{"compound": "the gas-phase reaction MgEt2 → MgHEt + C2H4", "method": "PBE0-D3(BJ)", "imaginary frequency of the transition state (absolute value) [cm^-1]": 714, "length of the C-H bond being cleaved at the first-order saddle point [Å]": 1.733, "length of the Mg-C bond being cleaved at the first-order saddle point [Å]": 2.258, "length of the incipient Mg-H bond at the first-order saddle point [Å]": 1.799}
{"compound": "gas-phase reaction Zr(NEtMe)4 + H2O → Zr(NEtMe)3(OH) + HNEtMe", "method": "PBE0-D3(BJ)", "imaginary frequency of the transition state (absolute value) [cm^-1]": 400, "length of the O-H bond being cleaved at the first-order saddle point [Å]": 1.094, "length of the Zr-N bond being cleaved at the first-order saddle point [Å]": 2.235, "length of the incipient N-H bond at the first-order saddle point [Å]": 1.461, "length of the incipient Zr-O bond at the first-order saddle point [Å]": 2.372}
{"compound": "the gas-phase reaction InCl2(NHiPr) → InCl2(NH2) + propene", "method": "PBE0-D3(BJ)", "imaginary frequency of the transition state (absolute value) [cm^-1]": 1863, "length of the C-H bond being cleaved at the first-order saddle point [Å]": 1.598, "length of the N-C bond being cleaved at the first-order saddle point [Å]": 1.535, "length of the incipient N-H bond at the first-order saddle point [Å]": 1.193}
{"compound": "gas-phase reaction Hf(CH3O)(MeCp)2(CH3) → Hf(HCHO)(MeCp)2 + CH4", "method": "PBE0-D3(BJ)", "imaginary frequency of the transition state (magnitude) [cm^-1]": 1101, "transition-state C–H bond length for the bond being broken [Å]": 1.621, "transition-state Hf–C bond length for the bond being broken [Å]": 2.501, "transition-state C–H distance for the bond being formed [Å]": 1.373}
{"compound": "gas-phase reaction GaCl2(NiPr2) → GaCl2(NHiPr) + propene", "method": "PBE0-D3(BJ)", "imaginary frequency of the transition state (absolute value) [cm^-1]": 1154, "length of the C-H bond being cleaved at the first-order saddle point [Å]": 1.704, "length of the N-C bond being cleaved at the first-order saddle point [Å]": 1.589, "length of the incipient N-H bond at the first-order saddle point [Å]": 1.147}
{"compound": "gas-phase reaction Co(MeCp)(C2H4)2 + NH3 → Co(NH2)(C2H4)2 + MeCpH", "method": "PBE0-D3(BJ)", "imaginary frequency of the transition state (absolute value) [cm^-1]": 708, "length of the N-H bond being cleaved at the first-order saddle point [Å]": 1.541, "length of the Co-C bond being cleaved at the first-order saddle point [Å]": 3.293, "length of the incipient C-H bond at the first-order saddle point [Å]": 1.255, "length of the incipient Co-N bond at the first-order saddle point [Å]": 1.932}
{"compound": "the gas-phase reaction Lu(NMe2)3 → LuH(NMe2)2 + MeN=CH2", "method": "PBE0-D3(BJ)", "imaginary frequency of the transition state (absolute value) [cm^-1]": 281, "length of the C-H bond being cleaved at the first-order saddle point [Å]": 2.058, "length of the Lu-N bond being cleaved at the first-order saddle point [Å]": 2.323, "length of the incipient Lu-H bond at the first-order saddle point [Å]": 2.036}
{"compound": "gas-phase reaction MoH2Cp2 → MoCp2 + H2", "method": "ωB97M-V", "remark": "spin-contaminated; a bond opens before this saddle, over an unknown barrier", "imaginary frequency of the transition state (magnitude) [cm^-1]": 454, "shortest Mo-H distance in the transition state (breaking bond) [Å]": 2.581, "longest Mo-H distance in the transition state (breaking bond) [Å]": 2.636, "forming H–H bond length in the transition state [Å]": 0.753}
{"compound": "gas-phase reaction Co(EtCp)2 + H2O → Co(EtCp)(OH) + EtCpH", "method": "PBE0-D3(BJ)", "remark": "a ground state's spin is unsure", "imaginary frequency of the transition state (absolute value) [cm^-1]": 1110, "length of the O-H bond being cleaved at the first-order saddle point [Å]": 1.327, "length of the Co-C bond being cleaved at the first-order saddle point [Å]": 3.037, "length of the incipient C-H bond at the first-order saddle point [Å]": 1.303, "length of the incipient Co-O bond at the first-order saddle point [Å]": 1.881}
{"compound": "gas-phase reaction Ti(MeCp)Et3 → Ti(MeCp)HEt2 + C2H4", "method": "PBE0-D3(BJ)", "imaginary frequency of the transition state (absolute value) [cm^-1]": 80, "length of the C-H bond being cleaved at the first-order saddle point [Å]": 2.461, "length of the Ti-C bond being cleaved at the first-order saddle point [Å]": 3.313, "length of the incipient Ti-H bond at the first-order saddle point [Å]": 1.721}
{"compound": "gas-phase reaction Zr(OEt)4 + H2O → Zr(OH)(OEt)3 + EtOH", "method": "PBE0-D3(BJ)", "imaginary frequency of the transition state (absolute value) [cm^-1]": 764, "length of the O-H bond being cleaved at the first-order saddle point [Å]": 1.236, "length of the Zr-O bond being cleaved at the first-order saddle point [Å]": 2.199, "length of the incipient O-H bond at the first-order saddle point [Å]": 1.167, "length of the incipient Zr-O bond at the first-order saddle point [Å]": 2.220}
{"compound": "gas-phase reaction As(OEt)3 + H2O → As(OH)(OEt)2 + EtOH", "method": "ωB97M-V", "imaginary frequency of the transition state (absolute value) [cm^-1]": 148, "length of the O-H bond being cleaved at the first-order saddle point [Å]": 1.544, "length of the As-O bond being cleaved at the first-order saddle point [Å]": 2.072, "length of the incipient O-H bond at the first-order saddle point [Å]": 1.017, "length of the incipient As-O bond at the first-order saddle point [Å]": 2.123}